Computed values

Calculations on the (0001) surface of TaCo2Ni in R-3m (18.5 Å film) with DFT (PBEsol) yield a nearest-neighbor distance averaged over all atoms of 2.477 angstrom, a z_max − z_min of the slab's atomic positions of 16.47 angstrom and a shortest nearest-neighbor distance of 2.420 angstrom.

With r2SCAN meta-GGA, we obtain for Sr₂Pb(001) in Pnma (10.1 Å thick film) a nearest-neighbor distance averaged over all atoms of 3.354 angstrom, a z_max − z_min of the slab's atomic positions of 8.313 angstrom and a shortest nearest-neighbor distance of 3.328 angstrom.

Calculations on distorted perovskite CaHfS₃(100) (3.5 Å thick film) with HSE06 hybrid DFT yield a nearest-neighbor distance averaged over all atoms of 2.490 angstrom, a z_max − z_min of the slab's atomic positions of 2.283 angstrom and a shortest nearest-neighbor distance of 2.394 angstrom.

With r2SCAN meta-GGA, we obtain for LuCuSi(11-20) in P6₃/mmc (4.1 Å thick film) a nearest-neighbor distance averaged over all atoms of 2.503 angstrom, a z_max − z_min of the slab's atomic positions of 2.148 angstrom and a shortest nearest-neighbor distance of 2.391 angstrom.